Computed values

cubic BaTiO3 (Pm-3m), +3.6% shear strain between [110] and [001] by PW91 -> mean electron mass 0.58 m_e; vs measured: BaTiO3 (P4mm): electron mass 6.5 m_e (n-type)
monoclinic In<sub>2</sub>GaAl<sub>2</sub>Sb<sub>5</sub> (Cm, #8), biaxial ε<sub>∥</sub> = -1.5%, (001) plane by optB88-vdW (remark: doubtful: the gap is so narrow that the bands may be inverted) -> hole mass (harmonic mean over directions) 0.058 m_e
NiAs (F-43m) by revPBE -> energy of formation 0.21 eV/atom; vs measured: NiAs (hexagonal, P63/mmc): formation enthalpy -72 kJ/mol (298 K)
orthorhombic Pb<sub>4</sub>Ti<sub>2</sub>Sb<sub>2</sub>O<sub>13</sub> (Imm2, #44), biaxial ε<sub>∥</sub> = -1.5%, (100) plane by GGA-PBE -> mean electron mass 0.31 m_e
trigonal W<sub>2</sub>MoReS<sub>8</sub> (P3m1, #156), -2.4% (0001) biaxial strain, out-of-plane dimension fixed by GFN1-xTB (tight binding) (remark: doubtful: it relaxed to a cell whose proportions differ from the given one's by over 8%) -> density of states within about 0.4 eV of the Fermi level 0.246 states/eV per atom, energy relative to the unstrained cell 14.18 meV/atom, mean in-plane stress, positive in tension -5.461 GPa
ZrGeO4 (I-4m2), at 6 GPa by GGA-PBE -> mean electron mass 0.62 m_e
monoclinic SnGeBi<sub>4</sub>Se<sub>8</sub> (C2/m, #12) by HSE06@PBE (remark: doubtful: the step to a band edge, which was taken from another method's bands, may not hold here) -> calculated smallest direct gap 0.531 eV
orthorhombic Ta<sub>2</sub>NbW<sub>3</sub> (Cmmm, #65), biaxial ε<sub>∥</sub> = +2%, (001) plane by r²SCAN -> density of states within about 0.2 eV of the Fermi level 0.701 states/eV per atom, energy relative to the unstrained cell 13.22 meV/atom, mean in-plane stress, positive in tension 6.203 GPa